PBEsol predicts that In at the Sn position (In_Sn) (site 2 of 3) in triclinic ordered Sn₀.₅Ge₀.₅ (P1̄, triclinic) (1 out of 12) has a density of states within about 0.4 eV of the Fermi level of 0.187 states/eV per atom.
r2SCAN predicts that Ge at the Pb position (Ge_Pb) (site 2 of 2) in orthorhombic Pb₃O₄ (Pbam, orthorhombic) (1 out of 12) has a lattice constant a of 6.997 Å, a lattice constant b of 9.928 Å, a lattice constant c of 3.431 Å, a mean distance from the doped site to its 6 nearest neighbours of 2.459 Å and a change in volume per atom of -0.109 %.
r²SCAN+SOC gives tetragonal Zr₁₂PdIn₃ (P4/mmm, tetragonal) a density of states within about 0.4 eV of the Fermi level of 0.979 states/eV per atom.
PBEsol predicts that tetragonal Ba₂AgAuO₄ (P4/mmm, tetragonal) has a theoretical band gap of 0.00 eV.
HSE06 gives monoclinic Au₃InBi₂ (C2/m, monoclinic) (remark: doubtful) a density of states within about 0.4 eV of the Fermi level of 0.274 states/eV per atom.
r2SCAN predicts that Mn substituting for W (site 3 of 3) in TaW6 (I4/mmm) (1 in 30) has a density of states within about 0.4 eV of the Fermi level of 0.406 states/eV per atom, a spin polarisation near the Fermi level of 11.02 %, a net spin moment of the cell of 2.644 μB and a largest spin moment on one atom of 3.156 μB.
PBEsol+D3(BJ) gives tetragonal B₂PAs(110) surface (I4̄2d, tetragonal) (11.5 Å thick film) (remark: doubtful: it includes the strain energy of another functional's geometry) a surface energy of 2.40 J/m2.
MGGAC predicts that an ultrathin sheet of CdI2-type CaI₂ (P3̄m1, trigonal) (2L) has an electron affinity of 2.56 eV.
mBEEF gives tetragonal PtAg(110) surface (P4/nmm, tetragonal) (3.9 Å thick film) a theoretical band gap of 0.00 eV.
HSE06 gives Cs at the K position (Cs_K) in monoclinic KTlTe₅ (Cm, monoclinic) (1 out of 4) a theoretical widest gap near the Fermi level of 0.688 eV and a theoretical gap between filled and empty levels of 0.688 eV.
HSE06 gives neutral Ag on the Zn site (Ag_Zn) in trigonal Ag₃ZnAl₆ (P3̄m1, trigonal) (40-atom supercell, elemental reference states) (remark: doubtful: it includes the strain energy of another functional's geometry) a formation energy of -0.18 eV.
PBEsol gives the (101) surface of LaRu2P2 (I4/mmm) (11.3 Å film) a mean distance to the nearest neighbour of 2.460 Å, a distance between the film's outermost nuclei of 10.19 Å and a shortest distance between two atoms of 2.234 Å.